Calculated properties

Ru(0001), with a quarter layer of O in hcp hollows (2×2), tricarbonyl(trimethylenemethane)ruthenium adsorbed, 1.01 nm² cell / rev-vdW-DF2//r2SCAN+rVV10 (remark: not checked against measurements) / non-dissociative adsorption energy (negative if bound) -2.79 eV